Calculations on gaseous Ta(CF3)F4 (name: tetrafluoro(trifluoromethyl)tantalum) with ωB97M-V//ωB97X-D3(BJ) yield a F 2p weight in the hole orbital created by vertical ionization of 47 %, a C 2p weight in the hole orbital created by vertical ionization of 21 %, a Ta 5d weight in the hole orbital created by vertical ionization of 13 %, a C 2s weight in the hole orbital created by vertical ionization of 11 %, a weight of the vertical-ionisation hole orbital outside the span of the occupied free-atom shells of 5 % and a root-mean-square radius of the orbital emptied on vertical ionisation of 1.6 Å.
With PBEsol on r2SCAN geometries, we obtain for a single Ru impurity atom in H-free SiOC glass with 9% C (charge +2, Fermi level at mid-gap, mean over cells' lowest sites) (remark: not checked against measurements; the glass is a bond-switching model; this method may prefer other sites) a formation energy in the Ru-rich limit (bulk Ru reference) of 6.32 eV and an insertion energy relative to an isolated Ru atom of -1.45 eV.
With PBEsol on HSE06 geometries, we obtain for substitutional Be (Be_Si) in c-Si (charge -1, spin 1/2, about C3v symmetry, nucleus: Si with 1 Be at 2.20 Å and 3 Si at 2.35 to 2.37 Å, 3.65 Å from the atom with the most spin, mean of 3 alike) (remark: probably depends on the cell's size; the isotropic part lacks core polarization) an isotropic hyperfine constant a(²⁹Si) of -3.87 MHz and a ²⁹Si anisotropic hyperfine parameter b (with A∥ = a + 2b) of -2.53 MHz.
Calculations on RuAl in No. 221 with RPBE (remark: not checked against measurements; uses lower magnetic states in which it wasn't relaxed) yield a Schottky defect formation energy per formula unit, non-interacting defects of 4.51 eV, a formation energy of a well-separated antisite pair of 2.11 eV, a Ru Frenkel defect formation energy per pair, non-interacting limit of 6.40 eV and an Al Frenkel defect formation energy per pair, non-interacting limit of 8.29 eV.
Calculations on C on O's site next to Ca on Ga's site in β-Ga2O3 in C2/m (charge 0, at a 6-fold site of Ga and a 3-fold site of O, C1 symmetry, local vibrational mode: the only one, mainly a stretch of O-C) with r2SCAN meta-GGA (remark: its lab check passed, but had no case like this) yield a ν_harm of 981 cm^-1, a harmonic wavenumber ν̃ with the defect's carbon-12 atom replaced by carbon-13 of 957 cm^-1 and a ¹⁸O-labelled mode wavenumber in the harmonic approximation (label replacing one ¹⁶O at 1.43 Å from the C of the defect) of 963 cm^-1.
Calculations on Ba-doped tetragonal (P42/nmc) ZrO2 with Ba on 3.12% of cation sites and compensating vacancies on 1.56% of O sites (clamped to the polar phase's (111) plane at -2% biaxial strain, in its own lowest orientation, one quasi-random Zr31BaO63 cell) with HSE06 on r2SCAN+rVV10 geometries (remark: not checked against measurements; the tetragonal cell is distorted, and is tetragonal only on average) yield a calculated Eg (counting any defect levels) of 5.57 eV.
With RPBE on rescaled rev-vdW-DF2 geometries, we obtain for a substitutional Ir impurity at a lattice site 2.1 Å beneath the (110) surface of Mo (remark: the same calculation in rev-vdW-DF2 missed its lab check on pure metals) an energy to replace one molybdenum atom with iridium using the elemental solids as reservoirs of 0.38 eV and an energy of the impurity at this site relative to the same kind of site 4.4 Å deep (negative means more stable here) of 0.06 eV.
Calculations on an O vacancy with added NH near the a-Al2O3/a-InGaZnO4 interface (1.5 Å into the amorphous InGaZnO4 from interface 1) with r2SCAN meta-GGA (remark: one site in one model; a metastable level in HSE06; the glass itself may hold the carrier; the passivant doesn't stay bonded at the defect; includes a wider rearrangement of the stack; the same calculation in HSE06 missed its lab check) yield a +4/+3 CTL referenced to the VBM of amorphous InGaZnO4 of 0.57 eV.